First-principles data

the reaction 2 AlH3(N(CH3)3)(g) + 2 WOCl4(g) → W(s) + WO2Cl2(g) + 2 AlCl3(g) + 2 N(CH3)3(g) + 3 H2(g) / CCSD(T) with measured sublimation enthalpies / reaction enthalpy at 298 K -5.31 eV
HfO₂ in the tetragonal P42/nmc phase with 9.38% yttrium and 9.38% vanadium substitution on the cation sublattice, stress-free, Hf₂₆Y₃V₃O₆₄ SQS supercell, one configuration / r²SCAN+rVV10 (remark: this method missed its lab check; the tetragonal cell is distorted, and is tetragonal only on average; the cell is held, and may deform if free) / mean static permittivity (at fixed strain) 37.6 / lowest principal static permittivity (at fixed strain) 23.4 / middle principal static permittivity (at fixed strain) 39.6 / highest principal static permittivity (at fixed strain) 49.7
bare bixbyite In2O3(111), recoil ejection of In from the surface, In bonded to 5 O atoms of the slab and 0.87 Å lower than the highest atom, initial velocity along the outward normal, 1.78 nm² supercell, T = 0 K / PBEsol on r²SCAN geometries (remark: not checked against measurements) / frozen-atom removal energy (to take neutral In far away with every atom frozen) 11.97 eV
fluorinated wurtzite-phase ZnO(101̄0) carrying 11.9 F/nm², C atom (in C2H6In; bonded to 3 H and In; C-In 2.13 Å) of reacted InMe3 (split into C2H6In (on F and O) and CH3 (on Zn)), 0.75 nm⁻² coverage / PBEsol ΔSCF on r²SCAN+rVV10 geometries (remark: not checked against measurements; the surface is metastable, as it has a lower form; other products may be lower) / core-level C 1s binding-energy shift (relative to C bonded to 3 H and In in gaseous InMe3) 0.45 eV
a-In-Zn-O (cation ratio In:Zn = 2:1), Zn atom (bonded to 4 O; 2.36 Å from the defect) at interstitial H (charge +1; as a hydroxyl; nearest metals Zn at 2.4 Å, In at 2.8 Å, In at 2.8 Å, In at 2.9 Å and In at 3.2 Å) / r2SCAN (remark: not checked against measurements; a learned potential made the glass; without the cell's charged background, about 0.2 eV higher per unit of positive charge; with the core hole its sign may differ) / initial-state Zn 1s binding-energy shift (relative to its element's mean in the defect-free film) 0.20 eV / initial-state Zn 1s binding-energy shift (relative to the same atom without the defect) 0.09 eV
disilicon dinitride oxide (Cmc2₁, No. 36), aluminum–aluminum complex (AlSi–AlSi), defect charge 0, C1 point symmetry / HSE06 at r²SCAN's lattice / bond length Al-O (at the defect) 1.678 Å
non-crystalline InGaZnO₄, reaction In-O + HBr → In-Br + H-O of one molecule with one In-O bond, lowest located in a site search for this bond type / r²SCAN on r²SCAN+rVV10 geometries (remark: the same calculation in r2SCAN+rVV10 missed its lab check on reaction energies; a learned potential made the glass; the search is unsure in glasses with a metal; includes a lasting rearrangement of the glass) / reaction energy (from the free gas and the empty glass, negative if favourable) 0.07 eV
amorphous indium gallium zinc oxide with an atomic ratio of In:Ga:Zn = 3:1:1, O atom (bonded to 3 In; 2.73 Å from the defect) at interstitial H (charge -1; as H on metal; nearest metals In at 1.8 Å, In at 1.9 Å, In at 3.1 Å, In at 3.3 Å and Ga at 3.4 Å) / LAK on r²SCAN geometries (remark: such values missed their lab check; a learned potential made the glass; usually not the lowest form at this charge) / quadrupole coupling C_Q of ¹⁷O 3.61 MHz
C on Ga's site with added H near the interface of Al2O3 on GaN(0001), depth 1.3 Å in the GaN, Ga-polar (0001) face against Al₂O₃, interface 1 / HSE06 (remark: one site in one model; shallow levels aren't counted; the passivant doesn't stay bonded at the defect; its depth differs with its charge) / stable charge with the Fermi level at the VBM of GaN 2 e / stable charge with the Fermi level at the CBM of GaN 0.00 e
beta-Ga2O3 (C2/m), Al on Ga's site next to Be on Ga's site, charge -1, on the Ga site with 6 O at 1.94 to 2.07 Å and the Ga site with 4 O at 1.84 to 1.87 Å / r2SCAN (remark: such values missed their lab check) / initial-state O 1s binding-energy shift from the perfect crystal (one atom 0.9 Å from the defect's centre) -1.16 eV / initial-state O 1s binding-energy shift from the perfect crystal (one atom 2.1 Å from the defect's centre) -1.00 eV / initial-state O 1s binding-energy shift from the perfect crystal (one atom 2.2 Å from the defect's centre) -0.46 eV / initial-state O 1s binding-energy shift from the perfect crystal (one atom 2.3 Å from the defect's centre) -0.44 eV / initial-state O 1s binding-energy shift from the perfect crystal (mean over 2 atoms 2.8 Å from the defect's centre) -0.49 eV / initial-state O 1s binding-energy shift from the perfect crystal (one atom 2.9 Å from the defect's centre) -0.96 eV
alpha-quartz silicon(IV) oxide, cadmium at the silicon position (CdSi), charge +2, spin 2, about C2 symmetry, nucleus: Si with 4 O at 1.58 to 1.68 Å, 1.68 Å from the atom with the most spin, mean of 4 alike / r²SCAN on HSE06 geometries (remark: a lower, rearranged state exists; the ground state is unsure; the isotropic part lacks core polarization) / isotropic ²⁹Si hyperfine coupling a 8.56 MHz / axial ²⁹Si hyperfine coupling b (A∥ = a + 2b) -0.18 MHz
aqueous etching reaction in which HF acts with H₃PO₄ to split the Si–N bond of Si(NH₂)(OH)₂-NH₂ (a model cluster for Si3N4), 3 more waters included explicitly, 1 mol dm⁻³ etchant with its components already associated, proceeds associatively / ωB97M-V/SMD//B3LYP-D4 (remark: this method missed its lab check; the change with temperature is unreliable; ωB97M-V's Si-N barriers are far below those from measured etch rates) / Gibbs energy barrier at 80 °C (largest rise from the reactants or any minimum reached first) 61.9 kJ/mol / log10 of the Eyring rate per bond in s⁻¹ (80 °C, 1 mol/L of preassociated etchant) 3.7 / Gibbs energy barrier at 160 °C (largest rise from the reactants or any minimum reached first) 60.9 kJ/mol / log10 of the Eyring rate per bond in s⁻¹ (160 °C, 1 mol/L of preassociated etchant) 5.6